Al_Zr–V_O complex at the 180° (010) domain wall in orthorhombic Pca2_1 ZrO<sub>2</sub>, with the tetragonal pattern kept and the polar layers in register, charge +1, defect at (0, 0, 0) and (0.25, -0.25, -0.25) of the non-polar parent's cell, 3-fold O site, one defect per 54 Å² of wall / r²SCAN on r²SCAN+rVV10 geometries (remark: not checked against measurements; the wall slides freely from some places; uncorrected for its images' field, which can attract the wall) / domain-wall binding energy of the defect (positive = bound): 0.315 eV